Calculated properties

orthorhombic Zr₂Ti₂Ag [#65], superlattice with 1/1 periodicity
functional: r2SCAN+D3(BJ)
V/N: 19.2 Å^3/atom

tetragonal Sr₂Mg₂BiSb [#107], superlattice with 1/1 periodicity
functional: PET-OMat-S (machine-learned potential)
V/N: 30.8 Å^3/atom

hexagonal Ti₄GeC₂P [#187]
functional: DFT (PBEsol)
V/N: 12.7 Å^3/atom

MgAlGaSe4 [P222], 1 + 1 superlattice
functional: PET-OMAD-S (machine-learned potential)
V/N: 24.8 Å^3/atom